optB86b-vdW run on tetragonal HfZr₂ in I4/mmm, No. 139 finished: enthalpy of formation = 0.04 eV/atom
HSE06 hybrid DFT run on tetragonal Co₂ZnSi₂ in P4/mbm, No. 127 (remark: doubtful: it includes the strain energy of another functional's geometry) finished: enthalpy of formation = -0.08 eV/atom
DFT (PBEsol) run on Fe4Co2Al3Si3 in Imm2 finished: enthalpy of formation = -0.62 eV/atom
r2SCAN meta-GGA run on monoclinic Hf₄Se₇S in Cm, No. 8 (remark: doubtful: it includes the strain energy of another functional's geometry) finished: enthalpy of formation = -1.58 eV/atom
PET-MAD-S 1.6 (machine-learned potential) run on CaY2Pt2Au in I4mm finished: enthalpy of formation = -1.10 eV/atom
PET-OMAD-S (machine-learned potential) run on tetragonal MgZnSe₂ in P4̄m2, No. 115 finished: enthalpy of formation = -0.93 eV/atom
AM05 run on tetragonal Co₄Si in I4/m, No. 87 (remark: doubtful: it includes the strain energy of another functional's geometry) finished: enthalpy of formation = -0.26 eV/atom
r²SCAN+SOC run on Sr8PtAu in C2/m finished: enthalpy of formation = -0.39 eV/atom
r²SCAN+D3(BJ) run on rhombohedral CaLu₂SnO₆ in R3, No. 146 finished: enthalpy of formation = -3.18 eV/atom
rMS-RPBEl run on orthorhombic TaVN₂ in Pmn2₁, No. 31 finished: enthalpy of formation = -0.57 eV/atom
HSE06 hybrid DFT run on Ag2NiO2 in R-3m (remark: doubtful: it relaxed to a cell whose proportions differ from the given one's by over 8%) finished: enthalpy of formation = -0.51 eV/atom
PET-OMat-S (machine-learned potential) run on cubic Sr₇MgSi₄ in P4̄3m, No. 215 finished: enthalpy of formation = -0.29 eV/atom
r²SCAN+rVV10 run on rhombohedral Pb₄GeCSn₂ in R3m, No. 160 (remark: doubtful: it includes the strain energy of another functional's geometry) finished: enthalpy of formation = 0.60 eV/atom
OFR2 run on cubic PtAlGe in F4̄3m, No. 216 finished: enthalpy of formation = -0.66 eV/atom
r²SCAN+SOC run on tetragonal Mo₂Ru₃ in I4/mmm, No. 139 (remark: doubtful: it includes the strain energy of another functional's geometry) finished: enthalpy of formation = 0.23 eV/atom
DFT (PBEsol) run on tetragonal TiV₂Mn₃ in P4/mmm, No. 123 finished: enthalpy of formation = -0.33 eV/atom
r2SCAN meta-GGA run on In4BP2Sb3 in R3m finished: enthalpy of formation = -0.04 eV/atom
MACE-MPA-0 (machine-learned potential) run on Ca3InO in Pm-3m finished: enthalpy of formation = -1.48 eV/atom
r2SCAN meta-GGA run on hexagonal NaNbTe₂ in P6̄m2, No. 187 finished: enthalpy of formation = -0.73 eV/atom
r²SCAN+SOC run on orthorhombic Nb₃Mo₅ in Cmmm, No. 65 finished: enthalpy of formation = -0.11 eV/atom
HSE06 hybrid DFT run on orthorhombic AlGa₃C₂O₂ in Fmm2, No. 42 finished: enthalpy of formation = -0.81 eV/atom
r²SCAN+SOC run on trigonal Ti₅NbC₃ in P31m, No. 157 finished: enthalpy of formation = -0.73 eV/atom
HSE06 hybrid DFT run on rhombohedral Al₂Cu₃Ge in R3̄m, No. 166 (remark: doubtful: it includes the strain energy of another functional's geometry) finished: enthalpy of formation = 0.02 eV/atom
PET-OMat-S (machine-learned potential) run on Cu2CdPbS2Se2 in Fmm2 finished: enthalpy of formation = -0.31 eV/atom
optB88-vdW run on monoclinic Sr₆Sb₂AsBr₃ in C2/m, No. 12 finished: enthalpy of formation = -1.69 eV/atom
r2SCAN meta-GGA run on orthorhombic Sc₂NiAl in Pmm2, No. 25 finished: enthalpy of formation = -0.45 eV/atom
r2SCAN meta-GGA run on cubic Rb₂CaZnF₆ in Fm3̄m, No. 225 finished: enthalpy of formation = -3.28 eV/atom
vdW-DF-cx run on Ga3Al2P4Sb in R3m (remark: doubtful: it includes the strain energy of another functional's geometry) finished: enthalpy of formation = -0.37 eV/atom
r²SCAN+rVV10 run on cubic TaCo₂In in Fm3̄m, No. 225 finished: enthalpy of formation = -0.17 eV/atom
r²SCAN+rVV10 run on tetragonal Hf₃Ru₂Ni in P4/mmm, No. 123 finished: enthalpy of formation = -0.68 eV/atom
optB88-vdW run on trigonal KIrS₂ in P3̄m1, No. 164 finished: enthalpy of formation = -0.96 eV/atom
SG4 run on Pt7Cu in Fm-3m finished: enthalpy of formation = -0.08 eV/atom